| Formula | Space group | System | Functional | Remark | Result |
|---|---|---|---|---|---|
| reaction ScF3(g) + e⁻ → ScF2⁻(g) + F(g) | - | - | CCSD(T)//ωB97X-D3(BJ) | not checked against measurements | thermochemical threshold energy at 0 K 5.58 eV |
| the gas-phase ion-pair formation e⁻ + CCl2I → CCl2⁺ + I⁻ + e⁻ | - | - | CCSD(T)//ωB97X-D3(BJ) | not checked against measurements | thermochemical threshold energy at 0 K 7.83 eV |
| reaction [AuBr(H2O)3]²⁺(aq) + Br⁻(aq) ⇌ [AuBr2(H2O)2]⁺(aq) + H2O | - | - | r2SCAN-D4/SMD//B3LYP-D4 with 12 explicit outer waters | the same calculation in ωB97M-V/SMD missed its lab check; the method's mean absolute error on like measurements is 1.9 log units | log10 of the binding constant at 25 °C 6.6 |
| 3C-SiC | F-43m | V on Si's site, charge +1, no free-carrier scattering, 1e20 defects/cm³ | PBEsol (partly with r2SCAN force constants) + T-matrix and Boltzmann transport | the same calculation in r2SCAN missed its lab check on dopants that give free carriers; the defect's scattering is probably a little low; from a small supercell, whose images affect the defect strongly | mean phonon-defect scattering rate (2 THz) 0.20 ns⁻¹; mean phonon-defect scattering rate (3 THz) 1.1 ns⁻¹; mean phonon-defect scattering rate (4 THz) 4.2 ns⁻¹; mean phonon-defect scattering rate (6 THz) 55 ns⁻¹; mean phonon-defect scattering rate (8 THz) 120 ns⁻¹; mean phonon-defect scattering rate (12 THz) 65 ns⁻¹ |